* Al9Fe2Ba (11-20) (P6/mmm), terminated by half a plane of Al, with 2 Al and BaFe2Al3 beneath: r²SCAN outward relaxation of surface Al atoms relative to the slab center -0.28 Å